Calculated properties

According to HSE12s+SOC, cubic platinum diantimonide (space group Fm-3m) has a calculated bandgap energy of 0.00 eV. Experimentally, PtSb2 (pyrite, Pa-3) has a band gap of 0.1 eV (indirect, optical absorption). At the AM05 level, layered hexagonal MgMoN2 shows a calculated bandgap energy of 0.72 eV. According to DFT (LDA), tetragonal SrCdSi (space group I-4m2) has a calculated bandgap energy of 0.00 eV. At the rev-vdW-DF2 level, HfPtS4 (space group P-3m1) shows a calculated bandgap energy of 0.62 eV. According to SOGGA11-X, CuHg2BSe4 (space group I-4) has a calculated bandgap energy of 2.44 eV. According to DFT-PBEsol, rhombohedral Sc2Al3Ge (space group R-3m) has a calculated bandgap energy of 0.00 eV. At the DFT-HSE06 level, tetragonal beryllium monosulfide (space group P4_2/mnm) shows a calculated bandgap energy of 4.31 eV. Experimentally, BeS (F-43m) has a band gap of 5.5 eV. According to BEEF-vdW, monoclinic In5Zn (space group C2/m) has a calculated bandgap energy of 0.00 eV. At the DFT-PBEsol level, trigonal Ca3Se2Te (space group P-3m1) shows a calculated bandgap energy of 1.32 eV. According to GW (G0W0@r²SCAN), antifluorite Na2S (space group Fm-3m) has a calculated bandgap energy of 4.47 eV. At the mTASK level, orthorhombic V2MoO8 (space group Cmm2) (-1% (001) biaxial strain) shows a calculated bandgap energy of 1.93 eV. At the SG4 level, monoclinic Cu2CdGeSeTe3 (space group Cm) ((001)-plane biaxial strain: +1.5%, cell clamped out of plane) shows a calculated bandgap energy of 0.00 eV. According to DFT-HSE06, Co3PdN (space group Pm-3m) has a calculated bandgap energy of 0.00 eV. According to DD-RSH-CAM, tetragonal Na5PS (space group P4/mmm) has a calculated bandgap energy of 1.52 eV. According to DFT-HSE06, tetragonal ordered SrS0.25Se0.75 (space group P4/mmm) has a calculated bandgap energy of 3.13 eV. According to DFT-HSE06, Ba2MnO2Cl2 (space group I4/mmm) (on the lattice of Sr2MnO2Cl2) (remark: doubtful) has a calculated bandgap energy of 0.74 eV.